crystal; space group; system; method; remark; total spin moment per cell [Bohr magnetons]; largest local magnetic moment (spin contribution) [Bohr magnetons]
Li4SrSe2I2; P4/mmm; neutral I vacancy (4-fold site), 36-atom cell; DFT-PBE; doubtful; 0.000; 0.000